Computed values

r²SCAN gives a Ga atom (bonded to 5 O; 3.43 Å from the defect) at an O vacancy (charge 0; the missing O was bonded to 1 In, 1 Ga and 1 Zn; nearest metals In at 1.6 Å, Ga at 1.6 Å, Zn at 2.7 Å, Zn at 3.1 Å and Ga at 3.4 Å) in amorphous InGaZnO₄ (remark: such values missed their lab check; a learned potential made the glass; the sign means little, as η is near 1) a ⁷¹Ga C_Q of 10.6 MHz and a quadrupolar asymmetry of 0.92.